Computed values

* 4H-silicon carbide, silicon–oxygen complex (Si_C–O_i), on the quasi-cubic site of C, net spin 0 μB at charge +2 and 1 μB at charge +1, in a metastable form at charge +2: r2SCAN (remark: one charge is never the lowest (negative U); other motions may carry the capture; such barriers missed their lab check, and real ones can be far lower) Marcus-theory energy barrier to electron capture, initial charge +2 0.06 eV
* [Sr(C6H4O2)(OH)(H2O)6]- in aqueous media, distorted capped square antiprismatic, singlet, ligand bound by 2 phenolic O; ligand, in any protonation state: catecholate: ωB97M-V/SMD//B3LYP-D4 with no outer waters orbital energy of the HOMO -6.998 eV, lowest unoccupied molecular orbital (LUMO) energy (state may be diffuse) 0.547 eV, implicit solvation energy -314.2 kJ mol⁻¹, dipole moment in the center-of-mass frame 6.36 D
* B1-phase Zn0.67Mg0.33O with Ce occupying 4.17% of the cation sites and 4.17% of the cation sites vacant for charge compensation, stress-free, one quasi-random Zn28Mg16Ce2O48 cell: r2SCAN (remark: the same calculation in r2SCAN+rVV10 missed its lab check) relative energy (wurtzite phase = 0) 25.3 meV per formula unit
* hexagonal wurtzite Al0.86B0.14N(0001) slab between the N-terminated (111) surfaces of two NbN electrodes shorted together, 8 cation planes thick, ordered alloy with zigzag chains of the rarer cation, rock-salt NbN strained to fit the film, single domain: r2SCAN+rVV10 (remark: the same calculation in HSE06 missed its lab check; an electrode reconstructed; an interface reacted) electron injection barrier at the electrode from which the polarization points away 3.45 eV, electron barrier height for polarization directed toward the interface 2.50 eV, Schottky barrier for holes ΦBp (P away from the contact) 1.22 eV, Φp (P pointing toward the interface) 2.17 eV
* third transition state in the aqueous cleavage of the Ge-Ge bond of GeH2(GeH3)-GeH3 (a cluster model of germanium) by F⁻, 6 further explicit waters, etchant at 1 mol/L, direct path with no adduct; at this point: H transfer: ωB97M-V/SMD//B3LYP-D4 IAO charge on the central Ge atom 0.69 e, charge of the departing Ge atom in the intrinsic atomic orbital basis -0.10 e
* gas-phase abstraction Ni(Me-amd)2 + OH → Ni(CH3NC(CH2)NCH3)(Me-amd) + H2O, Me-amd: N,N'-dimethylacetamidinate: PBE0-D3(BJ)//ωB97X-D3(BJ) (remark: the same calculation in ωB97M-V missed its lab check on activation energies) Δ‡H at 298 K (doublet PES, referenced to separated reactants) -77.4 kJ mol⁻¹
* fluorine-terminated m-HfO2(-111) with a F surface density of 18.3 nm⁻², reaction Hf* + 4 F* + Hhfac(g) → Hf vacancy + HfF3(hfac)(g) + HF(g) at a top Hf atom (originally bonded to 6 F; already out on the surface, 6.3 Å from its lattice site), in a rebuilt form of the surface, 1.31 nm² cell: RPBE//r2SCAN+rVV10 (remark: r2SCAN+rVV10 missed its lab check on which materials etch; the surface has many rebuilt forms, and lower ones may exist; the surface is metastable, as it has a lower form) ΔE_rxn per atom removed (overall reaction) 1.11 eV
* amorphous multicomponent oxide with In, Ga and Zn cations in a mole ratio of 2:1:3, O atom (neighbours Ga at 1.82 Å (which has 4 O), Zn at 1.95 Å (5 O), Zn at 2.06 Å (4 O), In at 2.14 Å (6 O)), defect-free, quenched sample 5, 1 eV broadening, energy scale calibrated to ZnO's measured peak: LAK with a full core hole on r2SCAN geometries (remark: not checked against measurements; a learned potential made the glass) oxygen K-edge photoabsorption cross section at peak 1 of 3 0.91 Mb, O K-edge absorption cross section at the 2nd of 3 peaks 0.92 Mb, σ_peak (O K-edge XAS, peak 3 of 3) 0.52 Mb
* CdTe (F-43m) with Sb on 3.12% of the Te sites (4.5×10²⁰ cm⁻³), periodic array of neutral dopants, at the undoped r2SCAN+rVV10 lattice, no spin-orbit coupling: HSE06 on r2SCAN geometries (remark: this method missed its lab check) calculated dopant-induced band-gap change ΔEg between host-derived band edges -0.111 eV
* a C vacancy near the interface of SiO2 on the polar faces of 4H-SiC (model 3), 3.8 Å into the 4H-SiC from interface 1, the Si face, (0001), of 4H-SiC against SiO2, at a site bonded to 4 Si: HSE06 (remark: one site in one model) net spin magnetic moment in charge state -2 0.00 Bohr magnetons, closest Si–Si distance across the vacancy at charge -2 2.47 Å
* reaction TiCpCl3* + SiH3* → TiCpCl2* + SiH3Cl* on Si-terminated C49-TiSi2(021) (axes a < c < b): harmonic transition-state theory on rev-vdW-DF2 (remark: this method missed its lab check on barriers; an adsorbed state has a lower form, perhaps behind a barrier; a lower minimum lies just before the saddle; only an estimate, as no saddle converged) log10 k_fwd (s⁻¹ per site, unit coverages) at 200 °C -0.7, log10 k_fwd (s⁻¹ per site, unit coverages) at 300 °C 1.7, log10 k_fwd (s⁻¹ per site, unit coverages) at 400 °C 3.4
* amorphous indium zinc oxide with an atomic In:Zn ratio of 1:5, H atom (neighbours Zn at 1.67 Å (which has 3 O), In at 2.22 Å (4 O); nearest O at 2.82 and 2.96 Å) at an O vacancy holding one H (charge 0; as H on metal; the missing O was bonded to 2 In and 1 Zn; nearest metals Zn at 2.0 Å, In at 2.1 Å, In at 2.6 Å, Zn at 2.8 Å and Zn at 3.0 Å): r2SCAN (remark: not checked against measurements; a learned potential made the glass; it may ionize in a larger cell; this form is never the stable one in HSE06) isotropic hyperfine coupling a_iso(¹H) 136 MHz, smallest-magnitude principal value of the ¹H hyperfine tensor 130 MHz, ¹H A-tensor principal value (middle by absolute value) 132 MHz, principal ¹H hyperfine coupling constant of greatest magnitude 144 MHz
* Ta(110) with 3.3 Cl per nm² on its terrace, etch step *TaOCl + *Cl → TaOCl2(g) (the Ta is an adatom, and takes Cl from the terrace), 1.23 nm² cell: r2SCAN+rVV10 (remark: the open-shell product is less sure) zero-point vibrational energy correction to the reaction energy, final state the separated products -0.03 eV
* neodymium-doped ZrO2 in the polar Pca2_1 phase, Nd on 6.25% of cation sites with compensating V_O on 1.56% of O sites, (001) film at -2% biaxial strain, one quasi-random Zr30Nd2O63 cell, single domain, axis 1 the long one and 3 along the polarization as counted from fluorite: PBEsol (remark: not checked against measurements) piezoelectric coefficient e33 -1.13 C/m2, piezoelectric coefficient e31 -0.61 C/m2, piezoelectric coefficient e32 -1.96 C/m2, piezoelectric coefficient e15 -0.03 C/m2, piezoelectric coefficient e24 0.89 C/m2
* amorphous indium gallium oxide with an atomic In:Ga ratio of 3:1, In atom (bonded to 6 O; to 5 O without the defect; 2.40 Å from the defect) at interstitial H (charge -1; as a hydroxyl; nearest metals Ga at 2.4 Å, In at 2.4 Å, In at 2.5 Å, In at 2.7 Å and In at 3.5 Å): r2SCAN (remark: such values missed their lab check, which had only other elements; a learned potential made the glass; metals trap two of the electrons, and in HSE06 such forms are almost never as stable as charge +1; includes a lasting rearrangement of the glass) indium-115 quadrupolar coupling C_Q 244 MHz, η (EFG) 0.42
* elementary step SiH2N(C(CH3)(NCH3))(CH3)* → SiH2* + Me-amd* on CoSi2(110) with mixed Co/Si termination, Me-amd: N,N'-dimethylacetamidinate: optB88-vdW//rev-vdW-DF2 (remark: the same calculation in rev-vdW-DF2 missed its lab check) activation energy from the adsorbed reactant 0.44 eV